Nd-substituted wurtzite GaN (25% cation-site substitution), stress-free, Ga36Nd12N48 SQS supercell, one configuration | DFT (PBEsol) (remark: not checked against measurements) | c-axis longitudinal speed of sound under open-circuit conditions 6.24 km/s
magnesium- and titanium-codoped wurtzite AlN, with 4.17% and 4.17% of cation sites occupied, respectively, stress-free, Al44Mg2Ti2N48 SQS supercell, one configuration | DFT (PBEsol) | c-axis longitudinal speed of sound under open-circuit conditions 10.38 km/s
Lu-substituted wurtzite GaN (8.33% cation-site substitution), (0001) layer biaxially strained by -3%, one Ga44Lu4N48 quasirandom cell, no configurational averaging | DFT (PBEsol) (remark: not checked against measurements) | c-axis longitudinal speed of sound under open-circuit conditions 7.56 km/s
Sc-substituted wurtzite GaN (41.7% cation-site substitution), (0001) layer biaxially strained by -2%, one Ga28Sc20N48 quasirandom cell, no configurational averaging | DFT (PBEsol) (remark: not checked against measurements) | c-axis longitudinal speed of sound under open-circuit conditions 7.18 km/s